formula, space group, method, net magnetization [μB per atom]
LuHfN, "P3m1, trigonal", r2SCAN, 0.08